First-principles data

Q: What does PET-OMat-S (machine-learned potential) give for Ge3Hf3N8 (P-6)?
A: The compression modulus is 141 GPa.

Task: estimate the DFT (LDA) result for TiZnNi2 (Fm-3m, cubic).
Answer: compression modulus 197 GPa

Q: What does PET-OMAD-S (machine-learned potential) give for TaLi2AsO6 (P4/m, tetragonal)?
A: The compression modulus is 169 GPa.

Task: estimate the EAM (force field) result for Co2Ni2Cu4Al7 (P3m1).
Answer: compression modulus 100 GPa